{"compound": "a free-standing (101) film of 8 cation layers cut from polar orthorhombic (Pca21) Hf0.5Zr0.5O2", "system": "polar axis c, Hf and Zr in alternate planes, with 1 × (NH2⁻ added on the positive face and H⁺ added on the negative face) per 37 Å² cell", "method": "one-shot HSE06 on r²SCAN+rVV10 orbitals and geometries", "remark": "not checked against measurements", "surface energy σ (mean of both faces, relative to the crystal and free NH3 at 0 K) [J/m2]": 1.3, "E_rel w.r.t. monoclinic P21/c bulk and NH3(g) at 0 K [meV per cation]": 449.0, "parent-crystal ΔE vs. bulk monoclinic (P21/c) [meV per cation]": 66.1, "total-energy change per pair of compensating surface charges, relative to the bare film, with NH3 consumed (negative if favored) [eV]": -2.158}
{"compound": "unsupported 3-cation-layer ZrO2 (101) slab cleaved from the tetragonal P42/nmc phase", "system": "indexed in a 3.6 × 3.6 × 5.2 Å basis, double-sided H2O adsorption, 4 per side per 45 Å² cell", "method": "HSE06 on r²SCAN+rVV10 geometries", "remark": "the same calculation in r2SCAN+rVV10 missed its lab check", "surface energy σ (mean of both faces, relative to the crystal and free H2O at 0 K) [J/m2]": -0.2, "average adsorption energy E_ads per H2O molecule, referenced to the clean slab (negative if favourable) [eV]": -0.949}